Simulation summary

When RuV3S6 (space group P-1) is calculated with r²SCAN, the Ru 4d PDOS at E_F (states/eV/Ru atom) is 0.37, the V 3d PDOS at E_F (states/eV/V atom) is 0.54 and the S 3p PDOS at E_F (states/eV/S atom) is 0.15.
We ran r²SCAN on BaCa2Bi2O7 (space group I4/mmm, tetragonal) and found that its Ba 5d PDOS at E_F (states/eV/Ba atom) is 0.003, its Ca 3d PDOS at E_F (states/eV/Ca atom) is 0.014, its Bi 6s PDOS at E_F (states/eV/Bi atom) is 0.23, its Bi 6p PDOS at E_F (states/eV/Bi atom) is 0.051 and its O 2p PDOS at E_F (states/eV/O atom) is 0.16.